ωB97X-D3(BJ) run on gaseous TiF4(PH3)⁻, doublet, in loosely held pieces, anion of: tetrafluoro(phosphine)titanium finished: minimum Ti-F distance = 1.861 Å, Ti–P interatomic distance = 4.271 Å